Simulation summary

## SiCl4 adsorbed on Ru/Si-terminated CsCl-type RuSi(110)
rev-vdW-DF2 results
ΔZPE_ads: 0.01 eV
net Bader charge of the adsorbate: -0.03 e
ΔWF on adsorption, 0.97 nm² per adsorbate: -0.48 eV
largest harmonic frequency of the adsorbed species: 596 cm-1

## wurtzite GaN, (0001) film at +1% biaxial strain
DFT-LDA results
remark: the same calculation in r2SCAN+rVV10 missed its lab check
ordinary component of the high-frequency dielectric tensor, E ⊥ c: 5.74
εzz^∞ (z ∥ c): 5.83

## Zr-substituted In2O3 (Ia-3, 3.12% of In atoms replaced, dopant density 9.5×10²⁰ cm⁻³), charge-neutral periodic doping, site bonded to 6 oxygen atoms, cell fixed to the undoped r2SCAN lattice, dopant site symmetry 2, no spin-orbit interaction
TASK on r2SCAN geometries results
remark: not checked against measurements; another form is close in energy, and other methods may prefer it
centre of the Zr d level in the conduction band measured from the top of the valence band: 5.92 eV
E_bottom(Zr d level in CB) − EV: 5.31 eV
energy above the valence band edge of the top of the Zr d level in the conduction band: 6.47 eV
Zr d-level filling in the conduction band: 0.0 %
Zr site-projected character of the CB-resonant Zr d state: 46 %

## gas-phase dissociation GaCl(OMe) → GaCl + OCH3
B2GP-PLYP-D3(BJ)//ωB97X-D3(BJ) results
remark: not checked against measurements
bond dissociation energy (BDE) at 0 K: 1.53 eV

## the gas-phase reaction MoOF4 + Si(OH)(NH2)3 → MoO(OSi(NH2)3)F3 + HF, second reactant: a molecular model of a silanol on nitride; surface modeled: silicon nitride
r2SCAN-D4//ωB97X-D3(BJ) results
remark: not checked against measurements
ΔH‡(298 K) relative to separated reactants on the singlet surface: -12.5 kJ/mol

## iridium complex Ir(cyclo-CCHCHCHCH)(CO)2 adsorbed on the (211) face of Ir
r2SCAN+rVV10//rev-vdW-DF2 results
remark: the same calculation in rev-vdW-DF2 missed its lab check
formation energy relative to Ir(s), CH4(g), H2O(g) and H2(g): 6.13 eV

## H2/RuAl(100) (Al-terminated, Al precoverage 7.4 nm⁻²), surface cell area 1.07 nm²
optB88-vdW//rev-vdW-DF2 results
remark: the same calculation in rev-vdW-DF2 missed its lab check on clean surfaces; a stray imaginary mode, so a lower structure may lie near
E_ads (negative if bound): -0.10 eV
adsorption energy difference from the bare surface (positive if weaker): -0.04 eV

## amorphous InGaZnO4 (cooled at 270 K/ps), O atom (bonded to 1 In, 2 Ga and 1 Zn; 2.96 Å from the defect) at interstitial H (charge -1; as H on metal; nearest metals Zn at 1.7 Å, In at 1.9 Å, Zn at 2.6 Å, Ga at 2.8 Å and Ga at 3.0 Å)
DFT (r2SCAN) results
remark: such values missed their lab check; a learned potential made the glass; usually not the lowest form at this charge
nuclear quadrupole coupling constant C_Q of ¹⁷O: 2.56 MHz
EFG asymmetry parameter η: 0.67

## hydroxylated (-111) surface of monoclinic ZrO2, with 4.5 bridging OH groups per nm², reaction Ru(chd)(CO)3 → Ru(chd)(CO)2* + CO (Ru(chd)(CO)3 = tricarbonyl(1,3-cyclohexadiene)ruthenium), 1.33 nm² supercell
optB88-vdW//r2SCAN+rVV10 results
remark: not checked against measurements
final-state energy with products adsorbed, relative to reactants at infinite separation: -0.11 eV
energy of the separated products relative to the separated reactants: 0.23 eV
desorption energy E_des of the gas-phase product: 0.34 eV

## amorphous In-Ga-Zn oxide (In:Ga:Zn = 1:1:2), In atom (neighbours O at 2.09, 2.14, 2.15, 2.24 and 2.27 Å; nearest metal Zn at 2.83 Å; 2.19 Å from the defect) at an O vacancy (charge +1; the missing O was bonded to 1 In, 1 Ga and 2 Zn; nearest metals Zn at 1.8 Å, Ga at 1.9 Å, In at 2.2 Å, Zn at 2.4 Å and In at 3.4 Å)
HSE06 on r2SCAN geometries results
remark: not checked against measurements; a learned potential made the glass; it may ionize in a larger cell; this method's Ga and In couplings were 30 to 70% too small in two measured radicals; the isotropic part lacks core polarization; this form is never the stable one in HSE06
isotropic part of the ¹¹⁵In hyperfine tensor: 224 MHz
principal hyperfine parameter Aii of ¹¹⁵In (smallest in magnitude): 203 MHz
middle eigenvalue of the In-115 hyperfine matrix (ordered by magnitude): 205 MHz
principal value of A(¹¹⁵In) with the largest magnitude: 264 MHz

## the transition state of the gas-phase ligand exchange Ir(CH2CHCH2)(CO)3 + Al(CH3)3 → Ir(CH3)(CO)3 + Al(CH2CHCH2)(CH3)2, singlet path
ωB97X-D3(BJ) results
imag. freq. (abs. value): 172 cm-1
Hirshfeld fragment charge (first reactant): -0.01 e

## gaseous EtC≡CEt, name: 3-hexyne
binary-encounter-Bethe (BEB) theory on Hartree-Fock orbitals with an ωB97M-V threshold results
maximum total electron-impact ionization cross section: 14.9 Å²